At the DFT-PBE level, SbAlP2 (P-4m2) shows a N(E) within ~0.2 eV of EF of 0.340 states/eV per atom and a mean Fermi velocity ⟨vF⟩ of 4.869 10⁵ m/s.
According to LDA (VWN), C3Hf3NZr (Pmmm) has a N(E) within ~0.2 eV of EF of 0.188 states/eV per atom.
According to DFT-PBEsol, ordered PtGe0.5Si0.5 (Pmc21) (uniaxial ε_[001] = +2.4%, ε⊥ = 0) has a N(E) within ~0.2 eV of EF of 0.239 states/eV per atom, a strain energy Es of 6.594 meV/atom and a uniaxial tensile stress (negative in compression) of 5.571 GPa.
At the vdW-DF level, HfNbSi4Ti2 (Pmmm) (+2.4% (001) biaxial strain) shows a N(E) within ~0.2 eV of EF of 0.577 states/eV per atom.
At the r2SCAN+D3(BJ) level, rock-salt CGe (Fm-3m) shows a N(E) within ~0.2 eV of EF of 0.387 states/eV per atom and a mean Fermi velocity ⟨vF⟩ of 7.127 10⁵ m/s.
At the DFT-r2SCAN level, CRuZr (P-62m) ((11-20) in-plane biaxial strain of +2.4%, no out-of-plane cell relaxation) shows a N(E) within ~0.2 eV of EF of 0.461 states/eV per atom.
At the DFT-PBEsol level, FeLa2O6Ti (R-3) ((0001) in-plane biaxial strain of +2%, no out-of-plane cell relaxation) shows a N(E) within ~0.2 eV of EF of 0.335 states/eV per atom, a DOS spin polarization near EF of -100 %, a maximum local spin moment of 3.552 μB and a half-trace of the in-plane stress tensor (compression negative) of 7.657 GPa.
According to DFT-PBE, Ag2LuO4Ru (C2/m) has a N(E) within ~0.2 eV of EF of 0.425 states/eV per atom, a DOS spin polarization near EF of -88.14 % and a maximum local spin moment of 0.760 μB.
At the DFT-PBEsol level, CaIrO3 (Cmcm) (-0.8% biaxial strain in the (001) plane) shows a N(E) within ~0.2 eV of EF of 0.573 states/eV per atom, a DOS spin polarization near EF of -9.07 %, a maximum local spin moment of 0.224 μB, a strain energy Es of 1.674 meV/atom and a half-trace of the in-plane stress tensor (compression negative) of -2.792 GPa.
According to DFT-PBE, Si4TaZr (F222) has a N(E) within ~0.2 eV of EF of 0.218 states/eV per atom.
According to LAK, GeSiTaZr (Pmm2) has a N(E) within ~0.2 eV of EF of 0.399 states/eV per atom.
At the revPBE+D3(BJ) level, KLiBr3 (R-3c) shows a N(E) within ~0.2 eV of EF of 1.113 states/eV per atom.
At the revPBE level, bcc Ta shows a N(E) within ~0.2 eV of EF of 1.349 states/eV per atom and a mean Fermi velocity ⟨vF⟩ of 5.867 10⁵ m/s.
According to DFT-PBEsol, AlGaNP (Pmm2) (uniaxially strained by -0.75% along [100]) (remark: doubtful) has a N(E) within ~0.2 eV of EF of 0.057 states/eV per atom.
At the DFT-PBEsol level, NbAg (Cmmm) (on the lattice of MoAg) shows a N(E) within ~0.2 eV of EF of 0.691 states/eV per atom, a GH of 53.86 GPa, a Hill-averaged Young's modulus of 149.1 GPa, a ν_VRH of 0.384, a polycrystalline longitudinal elastic wave velocity vl of 5.208 km/s and a vt (polycrystal) of 2.257 km/s.
At the DFT-r2SCAN level, InSn (Pm-3m) shows a N(E) within ~0.2 eV of EF of 0.524 states/eV per atom and a mean Fermi velocity ⟨vF⟩ of 13.46 10⁵ m/s.
At the DFT-PBEsol level, GaRbTe2 (P63/mmc) (remark: doubtful) shows a N(E) within ~0.2 eV of EF of 0.215 states/eV per atom.
At the rev-vdW-DF2 level, B2 GaRu shows a N(E) within ~0.2 eV of EF of 0.963 states/eV per atom, a mean Fermi velocity ⟨vF⟩ of 4.550 10⁵ m/s, a GH of 90.63 GPa, a Hill-averaged Young's modulus of 237.1 GPa, an elastic stiffness coefficient c11 of 299.3 GPa and an elastic stiffness coefficient c12 of 159.0 GPa.
According to DFT-PBE, NbSbSe4 (P-6m2) (cell parameters taken from SbNbS4) has a N(E) within ~0.2 eV of EF of 0.654 states/eV per atom.
At the DFT-PBEsol level, orthorhombic GeNi (uniaxially strained by -2.25% along [100]) shows a N(E) within ~0.2 eV of EF of 0.304 states/eV per atom, a strain energy Es of 3.434 meV/atom and a uniaxial tensile stress (negative in compression) of -3.261 GPa.
According to DFT-PBEsol, VW3 (Cmmm) has a N(E) within ~0.2 eV of EF of 0.480 states/eV per atom, a mean Fermi velocity ⟨vF⟩ of 6.226 10⁵ m/s, a GH of 127.8 GPa, a Hill-averaged Young's modulus of 334.4 GPa, a ν_VRH of 0.308 and a polycrystalline longitudinal elastic wave velocity vl of 5.263 km/s.
According to DFT-PBEsol, Sn2Ge5Pb (P3m1) has a N(E) within ~0.2 eV of EF of 0.115 states/eV per atom.
At the DFT-PBE level, LaSc2 (Fd-3m) shows a N(E) within ~0.2 eV of EF of 3.681 states/eV per atom.
At the DFT-r2SCAN level, Sn5Ge3 (P-43m) (remark: doubtful) shows a N(E) within ~0.2 eV of EF of 0.028 states/eV per atom.
According to rev-vdW-DF2, MoNbSe4 (Cm) has a N(E) within ~0.2 eV of EF of 0.620 states/eV per atom.
At the DFT-PBEsol level, Ba2FeMoSe6 (I4/m) (under 3 GPa) (remark: doubtful) shows a N(E) within ~0.2 eV of EF of 0.508 states/eV per atom, a DOS spin polarization near EF of -67.50 % and a maximum local spin moment of 2.454 μB.
At the revPBE level, MoO5V (I4mm) shows a N(E) within ~0.2 eV of EF of 0.302 states/eV per atom.
According to DFT-r2SCAN, ReW3 (Pm-3n) has a N(E) within ~0.2 eV of EF of 0.831 states/eV per atom.
At the DFT-PBE level, GeSiTa (I4mm) ((001) in-plane biaxial strain of +1.5%, no out-of-plane cell relaxation) shows a N(E) within ~0.2 eV of EF of 0.298 states/eV per atom, a mean Fermi velocity ⟨vF⟩ of 7.508 10⁵ m/s, a strain energy Es of 7.944 meV/atom and a half-trace of the in-plane stress tensor (compression negative) of 5.339 GPa.
According to r2SCAN+rVV10, N3Nb5V (Cm) (-1.5% (001) biaxial strain) has a N(E) within ~0.2 eV of EF of 0.408 states/eV per atom.
According to DFT-PBEsol, tetragonal Si2Sr (+1.5% (110) biaxial strain) has a N(E) within ~0.2 eV of EF of 0.320 states/eV per atom.
At the DFT-PBEsol level, ZrTiSi4 (Amm2) (-3.6% biaxial strain in the (100) plane) shows a N(E) within ~0.2 eV of EF of 0.236 states/eV per atom, a strain energy Es of 34.31 meV/atom and a half-trace of the in-plane stress tensor (compression negative) of -10.52 GPa.